compound	case	method	remark	¹⁷O QCC (C_Q) [MHz]
low-density a-InGaZnO4 model with ρ = 5.24 g·cm⁻³	O atom (bonded to 1 In, 1 Ga and 1 Zn at 1.79 to 2.06 Å), undefected host, quenched structure no. 5	HSE06 on r2SCAN geometries	such values missed their lab check; a learned potential made the glass; the sign means little, as η is near 1	-4.23